According to HSE06 on r2SCAN+rVV10 geometries, layered hexagonal (held flat) AlN with Zn on 8.33% of the cation sites and Hf on 8.33% of the cation sites (clamped to the wurtzite phase's (0001) plane at +2% biaxial strain, one quasi-random Al40Zn4Hf4N48 cell) (remark: not checked against measurements) has a ΔE relative to the wurtzite film of 230.4 meV per formula unit.
According to LDA, planar-constrained hexagonal h-ZnO with 8.33% of the cations replaced by Cd (film constrained in plane to the (0001) net of the wurtzite phase, equibiaxial strain 0%, alloy modeled by one Zn44Cd4O48 SQS) (remark: not checked against measurements) has a ΔE relative to the wurtzite film of 261.9 meV per formula unit.
At the HSE06 on r2SCAN+rVV10 geometries level, layered hexagonal (held flat) ZnO with Ca on 25% of the cation sites (clamped to the wurtzite phase's (0001) plane at +2% biaxial strain, one quasi-random Zn36Ca12O48 cell) (remark: not checked against measurements) shows a ΔE relative to the wurtzite film of 121.7 meV per formula unit.
At the r²SCAN level, Zn-Hf co-doped h-BN-like GaN (16.7% Zn, 16.7% Hf of cation sites), constrained to be planar (film constrained in plane to the (0001) net of the wurtzite phase, equibiaxial strain -2%, alloy modeled by one Ga32Zn8Hf8N48 SQS) (remark: not checked against measurements) shows a ΔE relative to the wurtzite film of 463.5 meV per formula unit.
At the r2SCAN+rVV10 level, layered hexagonal (held flat) AlN with Mg on 8.33% of the cation sites and Hf on 8.33% of the cation sites (clamped to the wurtzite phase's (0001) plane at 0% biaxial strain, one quasi-random Al40Mg4Hf4N48 cell) (remark: not checked against measurements) shows a ΔE relative to the wurtzite film of 322.9 meV per formula unit.
At the LDA level, planar-constrained hexagonal h-ZnO with 25% of the cations replaced by Cd (film constrained in plane to the (0001) net of the wurtzite phase, equibiaxial strain +3%, alloy modeled by one Zn36Cd12O48 SQS) (remark: not checked against measurements) shows a ΔE relative to the wurtzite film of 112.6 meV per formula unit.
According to PBEsol, planar-constrained hexagonal h-ZnO with 25% of the cations replaced by Be (film constrained in plane to the (0001) net of the wurtzite phase, equibiaxial strain -1%, alloy modeled by one Zn36Be12O48 SQS) (remark: not checked against measurements) has a ΔE relative to the wurtzite film of 256.9 meV per formula unit.
At the HSE06 on r2SCAN+rVV10 geometries level, Ca-Zr co-doped h-BN-like GaN (16.7% Ca, 16.7% Zr of cation sites), constrained to be planar (film constrained in plane to the (0001) net of the wurtzite phase, equibiaxial strain 0%, alloy modeled by one Ga32Ca8Zr8N48 SQS) (remark: not checked against measurements) shows a ΔE relative to the wurtzite film of 331.8 meV per formula unit.